Calculated properties

Crystal	System	Theory	Remark	Fermi-level-independent charge state in the band gap of amorphous InGaZnO4 [e]
substitutional C on an O site with added F near the amorphous HfO2/amorphous InGaZnO4 interface	3.1 Å into the amorphous InGaZnO4 from interface 1	hybrid DFT (HSE06)	one site in one model; shallow levels aren't counted; includes a wider rearrangement of the stack	5